DFT results

We ran LDA on Ir₅CoAl₄ in #123 and found that its total magnetic moment per atom is 0.3 μ_B/atom. When CsPrCdSe₃ in #63 is calculated with PBEsol, the total magnetic moment per atom is 0.3 μ_B/atom. When Mn₃CoNi₄ in #123 is calculated with PBEsol, the total magnetic moment per atom is 1.0 μ_B/atom. We ran HSE06 on VPd₅Te in #123 (+0.75% uniaxial deformation along [001]) and found that its total magnetic moment per atom is 0.0 μ_B/atom. We ran WC on Hf2Ir2Co2InGa in P-4m2 and found that its total magnetic moment per atom is 0.3 μ_B/atom. We ran mBEEF on FeRhPt₄ in #38 and found that its total magnetic moment per atom is 1.0 μ_B/atom. We ran r2SCAN on MoCo2Ni in I-4m2 and found that its total magnetic moment per atom is 0.6 μ_B/atom. When RuAgF₆ in #148 is calculated with HSE06, the total magnetic moment per atom is 0.4 μ_B/atom. When PdNi in Cmcm (spins alternating (001) planes) is calculated with r2SCAN, the total magnetic moment per atom is 0.0 μ_B/atom. We ran HISS on MnPd2In in Fm-3m (+3% biaxial strain in the (001) plane) and found that its total magnetic moment per atom is 1.2 μ_B/atom. We ran PBEsol on Cr₂CoGe in #216 (remark: doubtful) and found that its total magnetic moment per atom is 0.3 μ_B/atom. When a sheet of NpSO₅ (ε_biax = +2.4% in plane) is calculated with HSE06, the total magnetic moment per atom is 0.1 μ_B/atom.